DFT results

Within r²SCAN, the (311) surface of ScTiCo$_{2}$ (space group Fm$\bar{3}$m) is found to have a surface energy of 2.39 J/m^2.